Simulation summary

| crystal | space group | functional | result |
|---|---|---|---|
| CsAg(NO3)2 | C2/m, No. 12 | r²SCAN | electrons per atom (filled shells, O 2p) 4.5; band centre from the valence band top (filled shells, O 2p) -3.79 eV |
| intermetallic Nb3Ru4Sn | Pmma, No. 51 | r²SCAN | electrons per atom (filled shells, Sn 5p) 2.7; band centre from the Fermi level (filled shells, Sn 5p) -4.57 eV |
| intermetallic NiIr2Zn | C2/m, No. 12 | r²SCAN | electrons per atom (filled shells, Ni 3d) 8.8; band centre from the Fermi level (filled shells, Ni 3d) -2.06 eV; electrons per atom (filled shells, Ir 5d) 8.1; band centre from the Fermi level (filled shells, Ir 5d) -3.30 eV; electrons per atom (filled shells, Zn 3d) 10; band centre from the Fermi level (filled shells, Zn 3d) -7.45 eV |
| Ca3CdBr8 (calcium cadmium bromide) | R-3m, No. 166 | r²SCAN+rVV10 | electrons per atom (filled shells, Cd 4d) 10; band centre from the valence band top (filled shells, Cd 4d) -6.95 eV; electrons per atom (filled shells, Br 4p) 5.7; band centre from the valence band top (filled shells, Br 4p) -1.31 eV |
| intermetallic YRuGa5 | P4/mmm, No. 123 | r²SCAN | electrons per atom (filled shells, Y 4d) 2.4; band centre from the Fermi level (filled shells, Y 4d) -2.76 eV; electrons per atom (filled shells, Ru 4d) 7.5; band centre from the Fermi level (filled shells, Ru 4d) -2.44 eV; electrons per atom (filled shells, Ga 4s) 1.1; band centre from the Fermi level (filled shells, Ga 4s) -6.48 eV |
| RbScVBr6 (rubidium scandium vanadium bromide) | P-31c, No. 163 | r²SCAN+U+rVV10 | electrons per atom (filled shells, Rb 4p) 6.0; band centre from the valence band top (filled shells, Rb 4p) -10.59 eV; electrons per atom (filled shells, Sc 3d) 1.5; electrons per atom (filled shells, V 3d) 3.6; band centre from the valence band top (filled shells, V 3d) -0.75 eV; electrons per atom (filled shells, Br 4p) 5.5 |
| nickel antimony sulfide | P2_13, No. 198 | r²SCAN | electrons per atom (filled shells, Ni 3d) 8.8; band centre from the Fermi level (filled shells, Ni 3d) -2.34 eV; electrons per atom (filled shells, Sb 5s) 1.8; band centre from the Fermi level (filled shells, Sb 5s) -9.47 eV; electrons per atom (filled shells, Sb 5p) 3.0; band centre from the Fermi level (filled shells, Sb 5p) -4.04 eV |
| Li4CoAlO6 (lithium cobalt aluminum oxide) | C2, No. 5 | r²SCAN+U | electrons per atom (filled shells, Co 3d) 6.7; band centre from the valence band top (filled shells, Co 3d) -4.57 eV; electrons per atom (filled shells, Al 3p) 0.6; band centre from the valence band top (filled shells, Al 3p) -3.61 eV; electrons per atom (filled shells, O 2p) 5.1; band centre from the valence band top (filled shells, O 2p) -2.20 eV |
| KYbP2O7·2H2O | P2_1/c, No. 14 | r²SCAN | electrons per atom (filled shells, H 1s) 0.4; band centre from the valence band top (filled shells, H 1s) -6.87 eV; electrons per atom (filled shells, P 3p) 1.1; band centre from the valence band top (filled shells, P 3p) -5.11 eV; electrons per atom (filled shells, O 2p) 5.0; band centre from the valence band top (filled shells, O 2p) -2.95 eV |
| intermetallic NiRh2Pt9 | P4/mmm, No. 123 | r²SCAN | electrons per atom (filled shells, Ni 3d) 8.7; band centre from the Fermi level (filled shells, Ni 3d) -2.10 eV; electrons per atom (filled shells, Rh 4d) 8.2; band centre from the Fermi level (filled shells, Rh 4d) -2.65 eV; electrons per atom (filled shells, Pt 5d) 8.9; band centre from the Fermi level (filled shells, Pt 5d) -3.61 eV |
| K2YNpTe4 (potassium yttrium neptunium telluride) | P2/m, No. 10 | r²SCAN+rVV10 | electrons per atom (filled shells, K 3p) 6.0; band centre from the valence band top (filled shells, K 3p) -14.15 eV; electrons per atom (filled shells, Y 4d) 1.8; electrons per atom (filled shells, Np 6d) 2.0; electrons per atom (filled shells, Np 5f) 4.2; band centre from the valence band top (filled shells, Np 5f) -0.46 eV |
| C4H4N2 | P2_1/c, No. 14 | r²SCAN+rVV10 | electrons per atom (filled shells, C 2p) 2.8; band centre from the valence band top (filled shells, C 2p) -5.58 eV; electrons per atom (filled shells, H 1s) 0.7; band centre from the valence band top (filled shells, H 1s) -6.30 eV; electrons per atom (filled shells, N 2p) 3.6; band centre from the valence band top (filled shells, N 2p) -4.08 eV |